Task: estimate the r2SCAN+rVV10 result for Li2HfCl6 (P-31m).
Answer: bulk modulus B_0 34 GPa

Q: What does r²SCAN give for Li7MgCd4GaGe3O16 (P1)?
A: The formation energy from the elements is -1.97 eV atom⁻¹.

Q: What does r²SCAN give for CuZr3S6 (P31m)?
A: The magnetic moment per atom is 0.00 μ_B/atom.

Task: estimate the r²SCAN result for NbCo3 (P63/mmc).
Answer: maximum on-site magnetic moment 1.22 μB, saturation magnetic polarisation J_s 0.00 T, magnitude of the spin polarization at the Fermi level 0.00 % and magnetic energy difference ΔE = E_other − E_FM (lowest-energy other order) -6 meV per magnetic atom
In experiments on NbCo3 (C15, Fd-3m), the saturation moment per atom is 0.128 μB.

Q: What does r²SCAN give for the helium interstitial (He(i)) in Na3VO4 (Pnma) (remark: in a cell of 32 atoms)?
A: The He binding energy (one added atom) is -0.19 eV and the relaxation volume of one He interstitial is 3.4 Å³.

Task: estimate the r²SCAN result for Rh3In2Al (P2/m).
Answer: magnetic moment per atom 0.00 μ_B/atom

Task: estimate the r2SCAN+rVV10 result for a neutral cadmium monovacancy (V(Cd)) in Mg3CdTe4 (I-42m).
Answer: vacancy-induced change in total magnetic moment 2 μB

Q: What does HSE give for LiSc2HfTiN5 (P41)?
A: The mean atomic volume is 10.8 Å^3/atom.